Computed values

Task: estimate the HSE06-D3(BJ)//r2SCAN+rVV10 result for the etch step (*O)3Si(OSi(CH3)3) + HF(g) + HF(g) → (*O)3SiF + HF(g) + Si(CH3)3(OH)(g) (HF replacing OSi(CH3)3, with a second HF as the proton's relay) on amorphous SiO$_2$ bearing 2.1 trimethylsiloxy groups and 2.1 OH groups per nm² (Si site with initial Si-O bond lengths of 1.59, 1.61, 1.65 and 1.65 Å, cleavage of the 1.59 Å bond, 1.45 nm² surface cell) (remark: one patch of a glass that a learned potential made; one site of one small amorphous model; the product has a lower form).
Answer: calculated electronic band gap of the thin slab model at the end of the step, including surface states, with any evolved gas removed 6.50 eV, E$_{HOMO}$ − E$_{vac}$ of the slab (after the step, any gaseous product desorbed) -7.88 eV and vacuum-referenced energy of the slab's lowest unoccupied state after reaction and desorption of any volatile product -1.38 eV

Task: estimate the RPBE-D3(0) on r2SCAN+rVV10 geometries result for one N2 molecule on free-standing monolayer 1H-MoS2 with a vacancy of one Mo and three of its S neighbours (cut from the upper face) (remark: r2SCAN+rVV10 missed its lab check on the few such cases measured; the defect has reconstructed, with an atom moved to another site).
Answer: adsorption energy in the physisorption well on the upper side, negative if bound -0.142 eV

Q: What does rev-vdW-DF2 give for the reaction Zn(C2H5)2* → Zn(C2H5)* + C2H5* on Mo(110) precovered with 2.3 acac per nm² (1.75 nm² cell, acac: acetylacetonate) (remark: this method missed its lab check on clean surfaces' barriers; the layer has a lower arrangement that the search missed; the clean surface's cell may differ in width)?
A: The transition-state destabilisation relative to the clean surface, both energies referenced to the gas (positive = less stable) is 0.71 eV.

Task: estimate the r²SCAN result for Se-doped InAlP$_2$ (P4̅m2), 1.56% Se_P, 3.4×10²⁰ cm⁻³ (long-range-ordered alloy, regularly spaced neutral dopants, constrained to the pristine r2SCAN cell, no SO coupling) (remark: not checked against measurements).
Answer: doped-to-undoped band velocity ratio at the Fermi surface, corrected for supercell band folding 0.99, unfolded spectral weight at the Fermi wave vector k$_F$ 93 %, Se-derived fraction of the band at the Fermi level E$_F$ 2.2 % and projected weight of the undoped band on the atom to be replaced, at the Fermi surface 0.6 %

Q: What does r2SCAN+rVV10 give for a shorted capacitor of tetragonal (P4mm) BaTiO3 (001) between O-ended IrO2(110) electrodes (11 cation planes thick, ending in BaO, rutile IrO2 strained to fit the film, single domain, polarity named as it started, planes counted from the interface that the polarization points away from) (remark: not checked against measurements; the film didn't stay uniform, so its phase and any polarization are only the starting ones; an interface reacted)?
A: The average cation Bader charge in cation layer 1 is 1.58 e, the average cation Bader charge in cation layer 2 is 2.23 e, the average cation Bader charge in cation layer 3 is 1.56 e, the average cation Bader charge in cation layer 4 is 2.29 e, the average cation Bader charge in cation layer 5 is 1.56 e and the average cation Bader charge in cation layer 6 is 2.29 e.

Q: What does optB88-vdW//rev-vdW-DF2 give for the reaction dmap* → CH3N(CH3)CH2C(CH3)O* + H* on Al-terminated Ni2Al3(10-11) (dmap: 1-dimethylamino-2-propoxide) (remark: not checked against measurements)?
A: The reaction energy at infinite separation of the adsorbed species is -0.12 eV.

Q: What does optB88-vdW//rev-vdW-DF2 give for the reaction Si2H6* → 2 SiH3* on Si-terminated tetragonal MoSi2(112) precovered with 5.6 I per nm² (1.24 nm² cell) (remark: the same calculation in rev-vdW-DF2 missed its lab check on clean surfaces' barriers; the surface itself rearranges; the barrier may be far too high, as the path may not begin at the reactant's lowest pose; the layer rearranges into a higher form than its reference, and a lower one may exist; the search may have missed a lower arrangement of the layer)?
A: The forward barrier E$_a$,fwd, referenced to the adsorbed reactant is 1.93 eV and the reverse activation energy relative to the separately adsorbed products is 1.67 eV.

Task: estimate the DLPNO-CCSD(T)/CBS//B3LYP-D4 plus ωB97M-V/SMD solvation result for the aqueous oxidation of the Si-H bond of SiF3-H by ClO⁻ (3 further explicit waters, etchant at 1 mol/L, multistep oxidation) (remark: this method missed its lab check; the change with temperature is unreliable; only the oxidant's O transfer was searched, and its Cl transfer may be much faster).
Answer: log₁₀(k$_{TST}$/s⁻¹) per bond (80 °C, [etchant] = 1 M) 3.2

Q: What does r²SCAN give for the bound He–vacancy pair, with the vacancy on the Al site, in NbAl$_3$ in I4/mmm (symmetry-distinct Al site of lowest energy, 4 He–Nb and 8 He–Al contacts)?
A: The energy quantum of the softest of the three localised helium vibrations with the host held fixed is 40 meV, the second-lowest of the three local vibrational mode energies of He (host atoms fixed) is 40 meV and the vibrational quantum hν of He in a rigid host (stiffest of three modes) is 50 meV.

Q: What does r2SCAN+rVV10 give for the etch step (*As)(*AsCl)(*Cl)2InCl → the surface without it + InCl3(g) (InCl3 leaving; once the site has reacted with 3 Cl2) on (110)-oriented InAs with a clean surface (in-plane supercell area: 1.57 nm2) (remark: the saddle covers only part of the step)?
A: The In-As distance at the transition state, a bond that the reaction breaks, shorter of two is 3.01 Å, the In-As distance at the transition state, a bond that the reaction breaks, longer of two is 3.87 Å, the r(Cl-In) at the TS, bond broken is 2.61 Å, the r(Cl-As) at the TS, bond broken is 2.94 Å and the ν$_{imag}$ of the transition state (lower bound) is 40 cm⁻¹.

Task: estimate the transition-state theory on RPBE with PBEsol's prefactor result for an Os adatom on Rh(110) (remark: the same calculation in r2SCAN+rVV10 missed its lab check on barriers; functionals disagree on its spin).
Answer: adatom hop rate per path along the second-easiest diffusion direction at 25 °C 4e-19 s⁻¹, adatom hop rate per path along the second-easiest diffusion direction at 100 °C 5.6e-13 s⁻¹, adatom hop rate per path along the second-easiest diffusion direction at 250 °C 5.7e-06 s⁻¹ and adatom hop rate per path along the second-easiest diffusion direction at 400 °C 0.043 s⁻¹

Task: estimate the r2SCAN ΔSCF on r2SCAN+rVV10 geometries result for an F atom (in F4Mo; bonded to Mo, and to Al of the surface; F-Mo 2.17 Å, F-surface Al 1.79 Å; one of 2 alike) of reacted MoF6 (split into F4Mo (on Al and N) and 2 × F (on Al)) on bare AlN(10-10) (coverage 1.08 per nm²) (remark: its lab check passed, but had no case like this; other products may be lower; less sure, as electrons probably drifted into a level that the hole pulls down).
Answer: E$_B$(F 1s) (adsorbate-free surface E$_{vac}$ = 0, calibrated to one experimental line) 690.68 eV

Q: What does HSE06 ΔSCF on r2SCAN+rVV10 geometries give for a surface Ga atom (bonded to 3 F and 3 O; 1.5 Å below the adsorbate-free surface's top heavy atom) beside reacted HfCl4 (split into Cl3Hf (on F and Ga) and Cl (on Ga)) on fluorinated β-Ga$_2$O$_3$(010) (terminal F 2.9 nm⁻², bridging F 8.7 nm⁻²) (0.73 nm⁻² coverage) (remark: its lab check passed, but had no case like this; the surface is metastable, as it has a lower form; its calibration, in a metal, may not carry over; other products may be lower)?
A: The E$_B$(Ga 2p3/2) (adsorbate-free surface E$_{vac}$ = 0, calibrated to one experimental line) is 1124.58 eV.

Q: What does HSE06 on r2SCAN geometries give for an In atom (bonded to 5 O; to 6 O without the defect; 2.49 Å from the defect) at an O vacancy (charge 0; the missing O was bonded to 4 In; nearest metals In at 2.0 Å, In at 2.0 Å, In at 2.5 Å, In at 2.6 Å and In at 3.3 Å) in amorphous indium zinc oxide with an atomic In:Zn ratio of 2:1 (remark: such values missed their lab check, which had only other elements; a learned potential made the glass; it may ionize in a larger cell; includes a lasting rearrangement of the glass)?
A: The indium-115 quadrupolar coupling C_Q is 290 MHz.

Task: estimate the HSE06 result for near-interface C_Hf in an a-HfO$_2$/a-SiO$_2$ stack (a-SiO$_2$ side, 0.1 Å from interface 2, site with 7 O nearest neighbors) (remark: one site in one model; shallow levels aren't counted; includes a wider rearrangement of the stack; its depth differs with its charge).
Answer: thermodynamically stable charge state with E$_F$ at the valence band maximum of amorphous HfO$_2$ 2 e and stable charge state at the CBM of amorphous HfO$_2$ -4 e

Q: What does HSE06 give for a complex of an yttrium atom occupying a hafnium lattice site and a magnesium atom occupying a hafnium lattice site in HfO$_2$ in Pca2$_1$ (most stable geometry for each charge state) (remark: the supercell may bias an open shell's anisotropy; not checked against measurements)?
A: The formation energy sensitivity to equibiaxial tensile strain in the (001) plane for the defect with charge 0, ∂E$_{form}$/∂ε is -48 meV/% and the slope of defect formation energy vs. axial tensile strain, uniaxial stress in the [100] direction, q = 0 is 79 meV/%.

Q: What does r²SCAN give for TiSi$_2$ in P6$_2$22 (C40 phase, under uniaxial tensile stress along [10$\bar{1}$0]) (remark: this method missed its lab check)?
A: The theoretical tensile strength, taken at the first true-stress peak is 22.8 GPa and the ideal strength to Young's modulus ratio is 0.070.

Q: What does r²SCAN give for cubic zinc-blende AlN with 16.7% of the cations substituted by Be and 16.7% by Sn (unstressed, disorder represented by a single Al$_{32}$Be$_8$Sn$_8$N$_{48}$ quasirandom cell) (remark: not checked against measurements)?
A: The a-axis lattice constant is 4.406 Å.

Task: estimate the r²SCAN result for a Ga dangling bond back-bonded to three N atoms near the interface of SiO$_2$ on the polar faces of GaN (0.7 Å into the GaN from interface 1, the Ga face, (0001), of GaN against SiO2, total charge 0, reaction: Ga• + NH3 → Ga-NH2 + H) (remark: one path at one site in one model; the released atom ends up bonded, not free; only one step of a longer route, starting from an intermediate; not checked against measurements).
Answer: E$_a$,fwd 1.40 eV, reverse reaction barrier 0.32 eV and ΔE$_{rxn}$ 1.09 eV

Task: estimate the r2SCAN-D4//ωB97X-D3(BJ) result for the gas-phase dissociative electron attachment e⁻ + La(NH2)(OEt)2 → La(NH2)(OEt) + OEt⁻ (remark: not checked against measurements).
Answer: thermochemical reaction threshold ΔE(0 K) 2.92 eV

Q: What does HSE06 give for a complex of an oxygen-site vacancy and a lanthanum atom occupying a hafnium lattice site in ordered Hf$_{0.5}$Zr$_{0.5}$O$_2$ in Pc (polar orthorhombic phase, Hf and Zr in alternate (001) planes, charge +2, spin 1/2, on the O site with 2 Hf and 1 Zr at a mean 2.11 Å, about C1 symmetry, nucleus: O with 2 Hf at 2.14 to 2.20 Å, 1 Zr at 2.28 Å and 1 O at 2.33 Å, with the most spin) (remark: the defect's images may have set the spin's place)?
A: The spin-up minus spin-down p occupation in the atom's PAW sphere is 0.535 electrons.

Task: estimate the HSE06+D3(BJ) result for the (V_N + H) complex near the h-BN/monolayer-WSe$_2$ interface (1.9 Å into the h-BN from interface 1) (remark: one site in one model; includes a wider rearrangement of the stack; its depth differs with its charge; not checked against measurements).
Answer: binding energy (positive if bound) relative to interstitial H 3.3 Å into the h-BN (Fermi level at the VBM of monolayer WSe2) 0.48 eV, binding energy (positive if bound) relative to interstitial H 3.3 Å into the h-BN (Fermi level at mid-gap of monolayer WSe2) 2.23 eV and binding energy (positive if bound) relative to interstitial H 3.3 Å into the h-BN (Fermi level at the CBM of monolayer WSe2) 3.23 eV

Task: estimate the HSE06 on r2SCAN+rVV10 geometries result for tetragonal HfO$_2$:Sc,W (P42/nmc, 6.25% Sc and 3.12% W relative to all cations) (unstressed, disorder represented by a single Hf$_{29}$Sc$_2$WO$_{64}$ quasirandom cell) (remark: not checked against measurements).
Answer: calculated band gap (counting any defect levels) 4.25 eV

Q: What does RPBE//r2SCAN+rVV10 give for the etch step (*O)(*Si)(*SiCl)SiCl + Cl(g) → (*O)(*SiCl)SiCl2 + *Si• (Cl• breaking the Si-Si back bond; O inserted in one of its back bonds) on Si(100)-(2×1):Cl with one Cl on each dimer atom (in-plane supercell area: 1.18 nm2) (remark: not checked against measurements; without the halogen atom's spin-orbit coupling)?
A: The pre-reaction adsorption energy, negative for a bound state is -0.11 eV and the reaction energy referenced to the separated reactants is -1.33 eV.

Q: What does r2SCAN+rVV10 give for a Se vacancy with added 2 H near the interface of amorphous Al2O3 on monolayer WSe2 (at a depth of 1.6 Å in single-layer WSe$_2$ from interface 1) (remark: one site in one model; one charge is only metastable; includes a wider rearrangement of the stack; the same calculation in HSE06 missed its lab check)?
A: The energy separation from the monolayer WSe$_2$ VBM up to the (-2/-3) transition level is 1.87 eV.

Q: What does r2SCAN+rVV10//rev-vdW-DF2 give for the reaction RhCl(CO)2* + Al* → Rh(CO)2* + AlCl* on Al/Rh-terminated RhAl(110) precovered with 15.8 Al per nm² (periodic surface cell of 1.01 square nanometres) (remark: the same calculation in rev-vdW-DF2 missed its lab check on clean surfaces' barriers; the surface itself rearranges; a bond is so stretched that an adsorbate may be little more than its pieces; an adsorbed state may be short-lived; it may split as it lands; no saddle, as the path falls straight to the products; the top lies below the separated reactants or products)?
A: The maximum energy along the proposed reaction path, relative to the separately adsorbed reactants is -0.54 eV.

Task: estimate the detailed balance with unit sticking on rev-vdW-DF2 result for CH$_3$CCH adsorbed on the Si/Ti-terminated Ti$_5$Si$_3$(0001) surface (remark: this method missed its lab check on binding energies; the program warned about an electronic state).
Answer: log10(k$_{des}$/s⁻¹) at 200 °C -27.3, log10(k$_{des}$/s⁻¹) at 300 °C -19.4 and log10(k$_{des}$/s⁻¹) at 400 °C -13.8

Task: estimate the r²SCAN result for layered hexagonal (held flat) GaN with Mg on 8.33% of the cation sites and Sn on 8.33% of the cation sites (stress-free, one quasi-random Ga40Mg4Sn4N48 cell) (remark: not checked against measurements).
Answer: a-axis lattice constant 3.354 Å and c-axis lattice parameter 4.723 Å

Q: What does PBEsol ΔSCF on r2SCAN+rVV10 geometries give for a C atom (bonded to H, 2 C and Co; C-C 1.50 to 1.51 Å, C-Co 2.02 Å) of intact adsorbed CoCp2 on bare (111)-oriented iridium surface (0.98 nm⁻² coverage) (remark: its lab check passed, but had no case like this; partly dissociated, with a bond stretched by over 18%; may be in another magnetic state)?
A: The C 1s binding energy (referenced to the Fermi level, calibrated to one measured line) is 283.56 eV.

Task: estimate the HSE06 result for a complex of a magnesium atom occupying an aluminum lattice site and a fluorine atom occupying an oxygen lattice site in theta-Al$_2$O$_3$ in C2/m (charge -1, spin 1/2, on the O site with 3 Al at a mean 1.83 Å and the Al site with 6 O at a mean 1.93 Å, about C1 symmetry, nucleus: F with 2 Al at 1.85 to 1.89 Å and 1 Mg at 2.14 Å, part of the defect, 1.89 Å from the atom with the most spin) (remark: this charge is never the stable one).
Answer: net unpaired spin inside the atomic Voronoi polyhedron 0.084 electrons, atomic s spin population ρ$_s$ (PAW sphere) 0.011 electrons and spin-up minus spin-down p occupation in the atom's PAW sphere 0.019 electrons

Q: What does HISS give for an O vacancy with added S near the interface of Al2O3 on GaN(0001) (0.8 Å into the amorphous Al2O3 from interface 1, the Ga face, (0001), of GaN against Al2O3) (remark: one site in one model; a lower structure may be missing; not checked against measurements)?
A: The BE w.r.t. free S atom (positive = bound, midgap E$_F$ in GaN) is 3.73 eV.

Task: estimate the transition-state theory with Eckart tunneling on ωB97M-V//ωB97X-D3(BJ) result for the protolysis reaction NbI5(g) + (CH3)2NNH2(g) → Nb(CH3N(CH3)NH)I4(g) + HI(g) (remark: this method missed its lab check on rates; part of the path wasn't followed, so the barrier may be higher; overstated, as the saddle lies below the reactants).
Answer: log10 P$_{rxn}$ (per collision, T = 100 °C, high-pressure limit) -5.9, log10 P$_{rxn}$ (per collision, T = 200 °C, high-pressure limit) -6.1, log10 P$_{rxn}$ (per collision, T = 300 °C, high-pressure limit) -6.3 and log10 P$_{rxn}$ (per collision, T = 400 °C, high-pressure limit) -6.3